Calculated properties

Mn$_2$Fr$_2$Br$_5$Cl (Amm2) by DFT-HSE06 (remark: not the ground state) -> mean separation ⟨d⟩ between bromine and its 2 closest neighbors 2.707 Å
CdKSbBr$_5$Cl (P1) by DFT-r2SCAN -> mean separation ⟨d⟩ between bromine and its 2 closest neighbors 2.804 Å
IrCdRbBrCl$_5$ (P1) by DFT-HSE06 -> mean separation ⟨d⟩ between bromine and its 2 closest neighbors 2.620 Å
RbMgAsBrCl5 (P1) by DFT-HSE06 -> mean separation ⟨d⟩ between bromine and its 2 closest neighbors 2.672 Å
Sc2Cl2I3Br (P1) by HSE06+D3 -> mean separation ⟨d⟩ between bromine and its 2 closest neighbors 2.659 Å
Hf2Se4I3Br (P1) by r²SCAN+D3(BJ) -> mean separation ⟨d⟩ between bromine and its 2 closest neighbors 2.783 Å
Tl$_2$MgCaBr$_3$Cl$_3$ (P1) by DFT-PBEsol -> mean separation ⟨d⟩ between bromine and its 2 closest neighbors 2.772 Å
Na$_2$HOBr (P2$_1$/m) by DFT-r2SCAN -> mean separation ⟨d⟩ between bromine and its 2 closest neighbors 2.772 Å